trigonal TaSi₃C₄ (space group P3m1, #156), neutral carbon vacancy (VC) (site 1 of 4), 32-atom cell
functional: r²SCAN
DOS near E_F (about ±0.4 eV): 0.179 states/eV per atom

hexagonal HfMoN₂ (space group P6̄m2, #187), neutral molybdenum vacancy (VMo), 32-atom cell
functional: GGA-PBEsol
DOS near E_F (about ±0.4 eV): 0.450 states/eV per atom

monoclinic ZrMoTe₄ (space group P2₁/m, #11), neutral tellurium vacancy (VTe) (site 4 of 4), 24-atom cell
functional: rVV10
DOS near E_F (about ±0.4 eV): 0.506 states/eV per atom

cubic TaNbCoAl (space group F4̄3m, #216), tungsten atom occupying a niobium lattice site (WNb), 1 in 8
functional: GGA-PBEsol
DOS near E_F (about ±0.4 eV): 1.208 states/eV per atom
spin polarization near the Fermi level: -17.84 %
maximum site-projected spin moment: 0.668 μB

Al2Cu (space group P-3m1)
functional: GGA-PBE
DOS near E_F (about ±0.4 eV): 0.270 states/eV per atom

trigonal Nb₂W₂S₅Se₃ (space group P3m1, #156)
functional: vdW-DF
remark: doubtful
DOS near E_F (about ±0.4 eV): 0.371 states/eV per atom

tetragonal ZrCuSiAs (space group P4/nmm, #129), nickel atom occupying a silicon lattice site (NiSi), 25% Ni
functional: r²SCAN
DOS near E_F (about ±0.4 eV): 0.316 states/eV per atom

Sr2ZnBi2 (space group Ibam), La substituting for Sr, 12.5% La
functional: GGA-PBE
DOS near E_F (about ±0.4 eV): 0.200 states/eV per atom